Q: What does PBEsol give for vacancy-assisted diffusion of substitutional Al on Ti sites in C54 titanium disilicide (path: the lowest for long-range travel within one plane) (remark: a rival form or path lies close; not checked against measurements)?
A: The energy barrier to migration with the cell volume changed hydrostatically by -1.5% is 4.228 eV, the energy barrier to migration with the cell volume changed hydrostatically by +1.5% is 3.979 eV, the diffusion barrier at -2% equibiaxial strain in the (001) plane is 4.331 eV, the diffusion barrier at +2% equibiaxial strain in the (001) plane is 3.754 eV, the migration energy at -1% strain under uniaxial stress along [100] is 4.129 eV and the migration energy at +1% strain under uniaxial stress along [100] is 4.066 eV.

Task: estimate the PBEsol result for vacancy-assisted diffusion of substitutional Ni on Rh sites in Rh (metallic rhodium) (path: the lowest for long-range travel) (remark: this method missed its lab check).
Answer: energy barrier to migration with the cell volume changed hydrostatically by -1.5% 1.767 eV, energy barrier to migration with the cell volume changed hydrostatically by +1.5% 1.651 eV, migration energy at -2% biaxial strain in the (111) plane for the most favorable orientation 1.780 eV, migration energy at +2% biaxial strain in the (111) plane for the most favorable orientation 1.566 eV, migration energy at -1% strain under uniaxial stress along [100], most favorable orientation 1.680 eV and migration energy at +1% strain under uniaxial stress along [100], most favorable orientation 1.600 eV

Task: estimate the PBEsol result for Re migration by the vacancy mechanism in fcc Ir (Fm-3m) (path: the lowest for long-range travel, on Ir's site, paired with a vacancy of Ir) (remark: a rival form or path lies close; this method missed its lab check).
Answer: energy barrier to migration with the cell volume changed hydrostatically by -1.5% 3.649 eV, energy barrier to migration with the cell volume changed hydrostatically by +1.5% 3.397 eV, migration energy at -2% biaxial strain in the (111) plane for the most favorable orientation 3.661 eV, migration energy at +2% biaxial strain in the (111) plane for the most favorable orientation 3.191 eV, migration energy at -1% strain under uniaxial stress along [100], most favorable orientation 3.475 eV and migration energy at +1% strain under uniaxial stress along [100], most favorable orientation 3.338 eV

Q: What does r2SCAN give for Co diffusing interstitially in 4H-silicon carbide (path: the lowest for long-range travel within one plane, charge +1) (remark: the supercell may bias an open shell's anisotropy; not checked against measurements)?
A: The energy barrier to migration with the cell volume changed hydrostatically by -1.5% is 2.138 eV, the energy barrier to migration with the cell volume changed hydrostatically by +1.5% is 1.876 eV, the diffusion barrier at +2% equibiaxial strain in the (001) plane is 1.758 eV, the migration energy at -1% strain under uniaxial stress along [100], most favorable orientation is 1.980 eV and the migration energy at +1% strain under uniaxial stress along [100], most favorable orientation is 1.908 eV.

Q: What does r2SCAN give for B diffusing interstitially in GaAs (gallium(III) arsenide) (path: the lowest for long-range travel, charge -1) (remark: a rival form or path lies close; this method missed its lab check)?
A: The energy barrier to migration with the cell volume changed hydrostatically by -1.5% is 0.936 eV, the energy barrier to migration with the cell volume changed hydrostatically by +1.5% is 0.911 eV, the migration energy at -2% biaxial strain in the (001) plane for the most favorable orientation is 1.193 eV, the migration energy at +2% biaxial strain in the (001) plane for the most favorable orientation is 1.023 eV, the migration energy at -1% strain under uniaxial stress along [110], most favorable orientation is 1.008 eV and the migration energy at +1% strain under uniaxial stress along [110], most favorable orientation is 0.942 eV.

Task: estimate the r2SCAN result for H migration by the interstitial mechanism in CaF2 (Fm-3m) (path: the lowest for long-range travel, charge +1) (remark: not checked against measurements).
Answer: energy barrier to migration with the cell volume changed hydrostatically by -1.5% 0.510 eV, energy barrier to migration with the cell volume changed hydrostatically by +1.5% 0.504 eV, migration energy at -2% biaxial strain in the (001) plane for the most favorable orientation 0.515 eV, migration energy at +2% biaxial strain in the (001) plane for the most favorable orientation 0.555 eV, migration energy at -1% strain under uniaxial stress along [110], most favorable orientation 0.522 eV and migration energy at +1% strain under uniaxial stress along [110], most favorable orientation 0.535 eV

Q: What does PBEsol give for B diffusing interstitially in Al (aluminum) (path: the lowest for long-range travel) (remark: this method missed its lab check)?
A: The energy barrier to migration with the cell volume changed hydrostatically by -1.5% is 0.917 eV, the energy barrier to migration with the cell volume changed hydrostatically by +1.5% is 0.848 eV, the migration energy at -2% biaxial strain in the (111) plane for the most favorable orientation is 0.795 eV, the migration energy at +2% biaxial strain in the (111) plane for the most favorable orientation is 0.728 eV, the migration energy at -1% strain under uniaxial stress along [100], most favorable orientation is 0.813 eV and the migration energy at +1% strain under uniaxial stress along [100], most favorable orientation is 0.827 eV.

Task: estimate the r2SCAN result for Mn diffusing interstitially in bixbyite indium sesquioxide (Ia-3) (path: the lowest for long-range travel, charge +3) (remark: depends on the cell's size; a rival form or path lies close; the supercell may bias an open shell's anisotropy; not checked against measurements).
Answer: energy barrier to migration with the cell volume changed hydrostatically by -1.5% 0.829 eV, energy barrier to migration with the cell volume changed hydrostatically by +1.5% 0.660 eV, migration energy at -2% biaxial strain in the (001) plane for the most favorable orientation 1.023 eV, migration energy at +2% biaxial strain in the (001) plane for the most favorable orientation 0.740 eV, migration energy at -1% strain under uniaxial stress along [110], most favorable orientation 0.818 eV and migration energy at +1% strain under uniaxial stress along [110], most favorable orientation 0.745 eV

Task: estimate the r2SCAN result for H diffusing interstitially in CuAu-I ordered GaInAs2 (P-4m2) (an ordered alloy, path: the lowest for long-range travel along one line, charge +1) (remark: a rival form or path lies close; not checked against measurements).
Answer: energy barrier to migration with the cell volume changed hydrostatically by -1.5% 0.602 eV, energy barrier to migration with the cell volume changed hydrostatically by +1.5% 0.705 eV, diffusion barrier at -2% equibiaxial strain in the (001) plane 0.493 eV, diffusion barrier at +2% equibiaxial strain in the (001) plane 0.823 eV, E_m under uniaxial stress along [100] (tetragonal axes) at -1% strain, most favourable orientation 0.598 eV and E_m under uniaxial stress along [100] (tetragonal axes) at +1% strain, most favourable orientation 0.682 eV

Q: What does r2SCAN give for Cu diffusing interstitially in corundum (aluminium oxide) (path: the lowest for long-range travel within one plane, charge +1) (remark: not checked against measurements)?
A: The energy barrier to migration with the cell volume changed hydrostatically by -1.5% is 1.970 eV, the energy barrier to migration with the cell volume changed hydrostatically by +1.5% is 1.774 eV, the diffusion barrier at -2% equibiaxial strain in the (001) plane is 2.100 eV, the diffusion barrier at +2% equibiaxial strain in the (001) plane is 1.644 eV, the migration energy at -1% strain under uniaxial stress along [100], most favorable orientation is 1.856 eV and the migration energy at +1% strain under uniaxial stress along [100], most favorable orientation is 1.791 eV.

Q: What does r2SCAN give for N diffusing interstitially in beta-gallia (path: the lowest for long-range travel along one line, charge +3) (remark: a rival form or path lies close; not checked against measurements)?
A: The energy barrier to migration with the cell volume changed hydrostatically by -1.5% is 0.623 eV, the energy barrier to migration with the cell volume changed hydrostatically by +1.5% is 0.624 eV, the diffusion barrier at -2% equibiaxial strain in the (001) plane is 0.741 eV, the migration energy at -1% strain under uniaxial stress along [100] is 0.600 eV and the migration energy at +1% strain under uniaxial stress along [100] is 0.637 eV.

Q: What does PBEsol give for Mn migration by the vacancy mechanism in MnP-type NiSi (Pnma) (path: the lowest for long-range travel, on Ni's site, paired with a vacancy of Ni) (remark: a rival form or path lies close; not checked against measurements)?
A: The energy barrier to migration with the cell volume changed hydrostatically by -1.5% is 2.445 eV, the energy barrier to migration with the cell volume changed hydrostatically by +1.5% is 2.329 eV, the migration energy at -1% strain under uniaxial stress along [100] is 2.337 eV and the migration energy at +1% strain under uniaxial stress along [100] is 2.415 eV.